Calculations on TaSiC2 (space group R3m) with r2SCAN yield a ΔE_f of -0.02 eV per atom.

With MACE-MPA-0 (machine-learned potential), we obtain for TiCuAl (space group I4mm) a ΔE_f of -0.29 eV per atom.

With PET-OMat-S (machine-learned potential), we obtain for strontium digallide (SrGa2) (space group P6/mmm) a ΔE_f of -0.50 eV per atom.

With PBEsol, we obtain for MgTiS3 (space group R-3) a ΔE_f of -1.33 eV per atom.

Calculations on HfNbCN (space group P3m1) with LDA yield a ΔE_f of -1.32 eV per atom.

With r2SCAN, we obtain for LaRuSi3 (space group I4mm) a ΔE_f of -0.73 eV per atom.

With r2SCAN, we obtain for Cu2RhPt (space group I4/mmm) a ΔE_f of 0.00 eV per atom.

With PBEsol, we obtain for CaNiH3 (space group Pm-3m) a ΔE_f of -0.55 eV per atom.

Calculations on L11 PtCu (space group R-3m) with r2SCAN yield a ΔE_f of -0.19 eV per atom.

Calculations on LiGa2Sn (space group Fm-3m) with PET-OMat-S (machine-learned potential) yield a ΔE_f of -0.09 eV per atom.

Calculations on cubic perovskite RbMgF3 (space group Pm-3m) with PET-MAD-S 1.6+D3(BJ) (machine-learned potential) yield a ΔE_f of -3.61 eV per atom.

Calculations on TaWN (space group P3m1) with LDA yield a ΔE_f of -0.61 eV per atom.

Calculations on Al4PSb3 (space group R3m) with PET-OMat-S (machine-learned potential) yield a ΔE_f of -0.21 eV per atom.

With PBEsol, we obtain for SiTiN2 (space group R-3m) a ΔE_f of -1.17 eV per atom.

With PBEsol, we obtain for LiMgAgSn (space group F-43m) a ΔE_f of -0.30 eV per atom.

Calculations on TiTaWAl5 (space group P4/mmm) with PBEsol yield a ΔE_f of -0.22 eV per atom.